Ti2Co3NiSi4 [C222, No. 21] was studied in DFT-PBEsol, where its Debye characteristic temperature from elastic data equals 558.2 K.

ScZrSnN [P-6m2, No. 187] was studied in MACE-MPA-0 (machine-learned potential) (remark: without LO-TO splitting), where its highest phonon wavenumber at q = 0 (without LO–TO splitting) equals 435 cm⁻¹.

Within DFT-r2SCAN, zinc nitride fluoride [I4_1/amd, No. 141] is found to have an E_form of -0.96 eV atom⁻¹.

Hg3Zn5S6Se2 [P3m1, No. 156] ((0001)-plane biaxial strain: -0.8%) was studied in DFT-HSE06, where its calculated lowest direct band-gap energy E_dir equals 0.677 eV.